| Crystal | Space group | System | Method | Remark | Result |
|---|---|---|---|---|---|
| Al7 N8 Sc1 | Cm | Fe dopant on a Sc site, ordered alloy | r2SCAN | this charge state isn't settled | nearest-neighbour Fe–N distance, charge state +2 1.83 angstrom; Fe displacement from the ideal lattice site, charge state +2 0.02 angstrom |
| Al7 Ga1 N8 | Cm | Fe dopant on an Al site, ordered compound, not a random alloy, Wyckoff site 2a, 4 × N at d_avg = 1.90 Å | HSE06 | - | nearest-neighbour Fe–N distance, charge state +1 1.89 angstrom; Fe displacement from the ideal lattice site, charge state +1 0.01 angstrom; nearest-neighbour Fe–N distance, charge state 0 1.95 angstrom; Fe displacement from the ideal lattice site, charge state 0 0.01 angstrom; nearest-neighbour Fe–N distance, charge state -1 2.03 angstrom; Fe displacement from the ideal lattice site, charge state -1 0.01 angstrom |
| YAl3N4 | Cm | Fe on Al's site, an ordered alloy, on the 2a site with 4 N neighbours at a mean 1.96 Å | HSE06 | - | nearest-neighbour Fe–N distance, charge state -1 2.05 angstrom; Fe displacement from the ideal lattice site, charge state -1 0.04 angstrom |
| h-BN | P63/mmc | interstitial Fe | DD-RSH-CAM | - | nearest-neighbour Fe–N distance, charge state +2 2.24 angstrom; nearest-neighbour Fe–N distance, charge state +1 2.28 angstrom; nearest-neighbour Fe–B distance, charge state 0 2.25 angstrom; nearest-neighbour Fe–B distance, charge state -1 2.11 angstrom |
| alpha-silicon nitride | - | Fe dopant on a Si site, at the 6c position, 4 × N at ⟨d⟩ = 1.74 Å | r2SCAN | - | nearest-neighbour Fe–N distance, charge state -2 1.93 angstrom; Fe displacement from the ideal lattice site, charge state -2 0.08 angstrom |
| wurtzite aluminum nitride | P6₃mc | Fe at an interstitial site | r2SCAN | - | nearest-neighbour Fe–N distance, charge state +3 2.01 angstrom; nearest-neighbour Fe–N distance, charge state +2 2.08 angstrom; nearest-neighbour Fe–N distance, charge state +1 2.05 angstrom; nearest-neighbour Fe–N distance, charge state 0 2.03 angstrom; nearest-neighbour Fe–N distance, charge state -1 1.88 angstrom |
| InAl7N8 | Cm | Fe on Al's site, an ordered alloy, on the 2a site with 4 N neighbours at a mean 1.91 Å | r2SCAN | - | nearest-neighbour Fe–N distance, charge state -1 2.04 angstrom; Fe displacement from the ideal lattice site, charge state -1 0.03 angstrom |
| alpha-gallium(III) nitride | - | Fe dopant on a Ga site | r2SCAN | - | nearest-neighbour Fe–N distance, charge state -1 2.01 angstrom; Fe displacement from the ideal lattice site, charge state -1 0.01 angstrom |